Compound; Symmetry; System; Method; Strain component in the direction normal to (0001) [%]
Cu4InGa3O8; P-3m1; +3% biaxial strain in the (0001) plane; DFT (PBE); -1.386